DFT results

formula & symmetry & functional & remark & result \\
\hline
SrGaTlS4 & P4/nbm & r2SCAN & - & hole mass (harmonic mean over directions) 1.052 m_e \\
orthorhombic BeZnBr$_4$ (beryllium zinc bromide) & I222 & rVV10 & doubtful & hole mass (harmonic mean over directions) 0.836 m_e \\
rhombohedral ordered Mg$_{0.2}$Zn$_{0.8}$Se$_{0.4}$Te$_{0.6}$ & R3m & PBEsol & - & hole mass (harmonic mean over directions) 0.230 m_e \\
triclinic B$_6$AsP$_3$Sb$_2$ & P1 & optB86b-vdW & - & hole mass (harmonic mean over directions) 0.271 m_e \\
monoclinic Rb$_2$Li$_2$ThO$_4$ (rubidium lithium thorium oxide) & C2/m & r2SCAN+D4 & doubtful & hole mass (harmonic mean over directions) 3.272 m_e \\
orthorhombic ordered Ga$_{0.25}$Sc$_{0.5}$Al$_{0.25}$N & Pmmm & r2SCAN+SOC & - & hole mass (harmonic mean over directions) 0.329 m_e \\
orthorhombic CsKGaCl$_5$ (cesium potassium gallium chloride) & Imm2 & PBEsol & doubtful & hole mass (harmonic mean over directions) 2.212 m_e \\
tetragonal ordered NaIn$_{0.5}$Ga$_{0.5}$S$_2$ & I-42m & r2SCAN & - & hole mass (harmonic mean over directions) 1.409 m_e \\
rhombohedral ordered In$_{0.5}$GaAl$_{0.5}$O$_3$ & R-3 & PBEsol & - & hole mass (harmonic mean over directions) 1.883 m_e; shear modulus (Hill average) 92.22 GPa; Young's modulus (Hill average) 235.7 GPa; elastic constant C11 376.4 GPa; elastic constant C12 149.8 GPa \\
rhombohedral Ba$_2$AuO$_2$F & R-3m & PBEsol & doubtful & hole mass (harmonic mean over directions) 3.670 m_e \\
orthorhombic Al$_6$P$_2$As$_3$Sb & Pmm2 & r2SCAN & - & hole mass (harmonic mean over directions) 0.319 m_e \\
SrLi2O2 & I41/amd & BEEF-vdW & doubtful & hole mass (harmonic mean over directions) 1.867 m_e \\
monoclinic ThSe$_2$Cl$_2$ & C2/m & HSE06+D3(BJ) & doubtful & hole mass (harmonic mean over directions) 0.970 m_e \\
tetragonal AgCuHgSiTe$_4$ & I-4 & r2SCAN+rVV10 & doubtful: the gap is so narrow that the bands may be inverted & hole mass (harmonic mean over directions) 0.091 m_e \\
tetragonal Rb$_5$NaSOTe & P4mm & r2SCAN & doubtful & hole mass (harmonic mean over directions) 2.139 m_e \\
tetragonal Ca$_2$InO$_3$F & P4/nmm & optB86b-vdW & - & hole mass (harmonic mean over directions) 0.838 m_e \\